Simulation summary

single Ta atom adsorbed on the Au(111) surface at a biaxial tensile strain of 3% | transition-state theory on PBEsol (remark: not checked against measurements; the adatom is metastable, as it's lower once it enters or rearranges the surface; the prefactor is assumed, and may be tenfold off) | rate per path of exchange with a surface atom (25 °C) 1.9e+11 s⁻¹
the reaction HCHO* → HCO* + H* on Mo(110) precovered with 2.3 (EtCp) per nm², 1.75 nm² cell | r2SCAN+rVV10//rev-vdW-DF2 (remark: not checked against measurements) | reaction energy (each species adsorbed separately) -0.36 eV
F_O in a-InGaZnO$_4$, where the host O had one 1.83 Å bond to Ga and three bonds to In of 2.11, 2.18 and 2.27 Å | DD-PBE0 (remark: a learned potential made the glass; not checked against measurements; one site in one model) | Fermi level, counted upwards from the conduction band minimum, at which the ion takes two electrons and parts into a neutral O vacancy and a distant ion (charge +1) 0.03 eV
hydroxylated wurtzite ZnO(10$\bar{1}$0) (OH_t 3.0 nm⁻², OH_br 3.0 nm⁻², H$_2$O 3.0 nm⁻²), C atom (in C9H21O3Ti; bonded to H, O and 2 C; one of 3 alike) of the adsorbed product of the step O-H* + Ti(OiPr)4 → O-Ti(OiPr)3* + iPrOH, adsorbate coverage of 0.75 per nm² | r2SCAN on r2SCAN+rVV10 geometries (remark: the product may have lower forms) | Bader charge of C (ground state) 0.54 e | Bader charge of C (with the core hole, counting its charge) -0.54 e | adsorbate's gain of Bader electrons with the core hole (which overstates the charge transfer) 0.12 | range of the initial-state C 1s shifts over the like atoms (highest less lowest) 0.29 eV
C (Fd$\bar{3}$m), $\mathrm{Si_{C}}$-$\mathrm{Be_{C}}$, charge -1, spin 1/2, about C3v symmetry, nucleus: C with 3 C at 1.51 to 1.53 Å and 1 Be at 1.61 Å, 2.51 Å from the atom with the most spin, mean of 3 alike | PBEsol on HSE06 geometries | isotropic ¹³C hyperfine coupling a 12.2 MHz | axial ¹³C hyperfine coupling b (A∥ = a + 2b) 7.45 MHz | net spin on the atom (in its Voronoi cell) 0.061 electrons
Q³ α-cristobalite SiO$_2$(101) surface (4.9 SiOH nm⁻²), gain peak (mostly the bend of OH bonded to Al and Si) in the infrared difference spectrum (after less before, reacting groups only, field normal to the surface, 20 cm-1 line width) of the step O-SiMe3* + AlMe2(OiPr) → O-AlMe(OiPr)* + SiMe4 (earlier: SiMe3(NMe2) binds at O-H and loses NMe2 as HNMe2), 1.6 nm² supercell | r2SCAN+rVV10 (remark: such values missed their lab check in r2SCAN+rVV10; the product may have lower forms) | harmonic wavenumber 1129 cm-1
•Si≡O3 defect near the interface of SiO$_2$ on Si-strained Si$_{0.75}$Ge$_{0.25}$(110), 4.3 Å into the amorphous SiO2 from interface 2, total charge 0, reaction: Si-H + H′2 → Si-H′ + HH′ | HSE06 hybrid DFT (remark: one path at one site in one model; this method missed its lab check) | energy of the initial state relative to the neutral passivated site alone and H2 in the gas 0.17 eV | energy of the transition state relative to the neutral passivated site alone and H2 in the gas 2.73 eV | energy of the final state relative to the neutral passivated site alone and H2 in the gas 0.28 eV
O vacancy with 2 N in place of 2 O beside it near the interface of orthorhombic HfO2(100) on amorphous SiO2, 0.7 Å beyond interface 1, inside orthorhombic HfO$_2$ | TASK (remark: one site in one model; a metastable level in HSE06; the defect moves or rebonds away from this site; includes a wider rearrangement of the stack; the same calculation in HSE06 missed its lab check) | transition level above valence band of orthorhombic HfO2 (0/-1) 5.09 eV | transition level above valence band of orthorhombic HfO2 (-1/-2) 4.67 eV
indium gallium oxide (amorphous, 2 In per 1 Ga), O atom (bonded to 3 In and 1 Ga; 3.90 Å from the defect) at an O vacancy (charge +2; the missing O was bonded to 2 In and 1 Ga; nearest metals Ga at 2.0 Å, In at 2.2 Å, In at 2.6 Å, In at 3.0 Å and Ga at 3.4 Å) | r2SCAN meta-GGA (remark: not checked against measurements; a learned potential made the glass; without the cell's charged background, about 0.2 eV higher per unit of positive charge; with the core hole its sign may differ) | initial-state O 1s binding-energy shift (relative to its element's mean in the defect-free film) -0.03 eV | initial-state O 1s binding-energy shift (relative to the same atom without the defect) -0.07 eV
4H-SiC, $\mathrm{H_{i}}$-$\mathrm{Ga_{Si}}$, 4H polytype, charge -1, spin 1/2, on the quasi-cubic site of Si, about Cs symmetry, nucleus: Si with 4 C at 1.87 to 1.91 Å and 1 H at 1.95 Å, 1.95 Å from the atom with the most spin, mean of 2 alike | PBEsol on HSE06 geometries (remark: this charge is never the stable one; the isotropic part lacks core polarization) | isotropic ²⁹Si hyperfine coupling a -36.6 MHz | axial ²⁹Si hyperfine coupling b (A∥ = a + 2b) -0.28 MHz
reaction Cu(P(CH3)3)(Cp)* → Cu(cyclo[CCHCHCHCH])(P(CH3)3)* + H* on Al/Cu-terminated θ-CuAl2(101) | harmonic transition-state theory on optB88-vdW//rev-vdW-DF2 (remark: the same calculation in rev-vdW-DF2 missed its lab check on barriers; a bond is so stretched that an adsorbate may be little more than its pieces) | log10 of the forward rate constant in s⁻¹ (200 °C) 1.0 | log10 of the forward rate constant in s⁻¹ (300 °C) 3.1 | log10 of the forward rate constant in s⁻¹ (400 °C) 4.6
hydroxylated monoclinic ZrO2(001), with 7.5 bridging OH per nm², reaction O-Zr(NMe2)3* + H2O → O-Zr(NMe2)2(OH)* + HNMe2 (co-reactant's ligand exchange; following O-H* + Zr(NMe2)4 → O-Zr(NMe2)3* + HNMe2; the grafted Zr is bonded to two O and one OH of the surface), 1.07 nm² cell | rev-vdW-DF2//r2SCAN+rVV10 (remark: not checked against measurements) | adsorption energy before reaction (negative if bound) -0.82 eV | reaction energy (from the separated reactants to the separated products) -0.38 eV | reaction energy (from the separated reactants to the separated products, at the best site found) -0.95 eV | reaction energy (from the separated reactants to the adsorbed products, before desorption) -1.25 eV | desorption energy of the gaseous product 0.87 eV
Ni(tmeda)Cl$_2$* + Al(CH$_3$)$_3$* → Ni(tmeda)Cl* + Al(CH$_3$)$_3$Cl* over Al-terminated NiAl(100), tmeda: tetramethylethylenediamine | r2SCAN+rVV10//rev-vdW-DF2 (remark: this method puts whole depositions too far uphill; a bond is so stretched that an adsorbate may be little more than its pieces) | reaction energy (each species adsorbed separately) -0.06 eV
gaseous Ge(O)Me2, name: dimethyloxogermanium | G0W0@ωB97X-D3(BJ)//ωB97X-D3(BJ) | binding energy of occupied level 1 (counted from the highest, with levels of like energy grouped) 9.4 eV | binding energy of occupied level 2 (counted from the highest, with levels of like energy grouped) 10.2 eV | binding energy of occupied level 3 (counted from the highest, with levels of like energy grouped) 11.3 eV | binding energy of occupied level 4 (counted from the highest, with levels of like energy grouped) 12.2 eV | binding energy of occupied level 5 (counted from the highest, with levels of like energy grouped) 15.0 eV | binding energy of occupied level 6 (counted from the highest, with levels of like energy grouped) 15.3 eV
reaction HfH(cyclo[CCHCHCHCH])(NH)Cl* → HfH(cyclo[CCHCHCHCH])Cl* + NH* on Hf/N-terminated HfN(100) | rev-vdW-DF2 | Hf-N distance in the transition state (breaking bond) 3.32 Å | magnitude of the transition state's imaginary frequency (rigid slab) 259 cm-1 | net Bader charge on the adsorbate in the transition state -1.69 e | zero-point correction to the forward barrier 0.03 eV
bare Ge(100), with buckled dimers (p(2×2)), C atom (bonded to 2 H, C and Ga; C-C 1.53 Å, C-Ga 1.98 Å; one of 2 alike) of intact adsorbed GaEt3, coverage 0.78 per nm² | r2SCAN on r2SCAN+rVV10 geometries (remark: at best metastable, as a reacted form is lower) | Bader charge of C (ground state) -0.23 e | Bader charge of C (with the core hole, counting its charge) -1.14 e | adsorbate's gain of Bader electrons with the core hole (which overstates the charge transfer) 0.28 | range of the initial-state C 1s shifts over the like atoms (highest less lowest) 0.19 eV
a single Zr adatom on monolayer h-BN | r2SCAN+rVV10 | distance to the nearest N atom (at the easiest hop's saddle) 2.45 Å | height above the clean surface's outermost atom (at the easiest hop's saddle) 2.45 Å | Bader charge (at the easiest hop's saddle) 0.35 e | magnitude of its Hirshfeld spin moment (at the easiest hop's saddle) 3.27 μB
monoclinic HfO$_2$, $\mathrm{H_{i}}$-$\mathrm{Zr_{Hf}}$, charge 0, spin 1/2, about C1 symmetry, nucleus: Hf with 7 O at 2.06 to 2.25 Å, 3.23 Å from the atom with the most spin | HSE06 hybrid DFT (remark: hardly checked against measurements for such a metal; this charge is never the stable one; the isotropic part lacks core polarization) | isotropic ¹⁷⁷Hf hyperfine coupling a -11.7 MHz | axial ¹⁷⁷Hf hyperfine coupling b (A∥ = a + 2b) 3.12 MHz
hydroxyl-covered β-Ga$_2$O$_3$(010) slab with 5.8 terminal and 5.8 bridging OH per nm² of surface, surface Ga atom (bonded to 4 O, and to O of the adsorbate; 1.9 Å below the adsorbate-free surface's top heavy atom) beside the adsorbed product of the step OH* + MeSO3H → O3SMe* + H2O, adsorbate coverage of 0.73 per nm² | r2SCAN ΔSCF on r2SCAN+rVV10 geometries (remark: its lab check passed, but had no case like this; its calibration, in a metal, may not carry over; the product may have lower forms) | core-level Ga 2p3/2 binding energy (from the vacuum level of the adsorbate-free surface, calibrated to one measured line) 1123.00 eV
P substituting for Al at the coincidence interface of RuAl(110) with N-terminated TiN(111), one solute atom per 1.64 nm², matched at 13:21 surface cells, rotated by 11.3°, TiN strained by 1.7% and -1.2% | DFT (PBEsol) (remark: the same calculation in r2SCAN missed its lab check; an idealized interface, with no sites tried inside the TiN) | Rice-Wang change in the work of separation per solute atom (negative if embrittling) (solute on the RuAl fracture surface) -0.55 eV
indium zinc oxide (amorphous, 1 In per 2 Zn), O atom (bonded to 2 In and 2 Zn; to 1 In and 2 Zn without the defect; 2.81 Å from the defect) at an O vacancy (charge +2; the missing O was bonded to 1 In and 3 Zn; nearest metals Zn at 2.3 Å, In at 2.4 Å, Zn at 2.8 Å, Zn at 2.9 Å and Zn at 3.0 Å) | r2SCAN meta-GGA (remark: not checked against measurements; a learned potential made the glass; without the cell's charged background, about 0.2 eV higher per unit of positive charge; with the core hole its sign may differ) | initial-state O 1s binding-energy shift (relative to its element's mean in the defect-free film) 0.52 eV | initial-state O 1s binding-energy shift (relative to the same atom without the defect) 0.74 eV
the reaction AlCpI2* → AlCpI* + I* on Al/Co-terminated CoAl(110) | optB88-vdW//rev-vdW-DF2 (remark: the same calculation in rev-vdW-DF2 missed its lab check; close to its periodic image, so may depend on the cell's size) | energy of the transition state relative to the gas-phase reactant -3.55 eV
reconstructed bare β-Si$_3$N$_4$(0001), recoil ejection of Si from the surface, T = 0 K, cell area A = 1.50 nm², outward recoil ⊥ surface, Si bound to 4 substrate N atoms, height −0.61 Å relative to the topmost atom | r2SCAN+rVV10 on r2SCAN geometries (remark: not checked against measurements) | frozen-atom removal energy (to take neutral Si far away with every atom frozen) 14.62 eV
transition state in the aqueous cleavage of the Si-O bond of Si(CH=CH2)(CH3)2-OSiH3 (a cluster model of a silylated oxide or low-k film) by H3PO4, 3 further explicit waters, etchant at 1 mol/L, direct path with no adduct; at this point: Si-O forms, Si-O breaks and 3 H transfers | B3LYP-D4/C-PCM | Si-O distance (bond to the leaving group) 1.878 Å | magnitude of the imaginary frequency 505 cm-1 | Si-O distance (forming bond) 2.134 Å | angle between the forming bond and the bond to the leaving group 178 degrees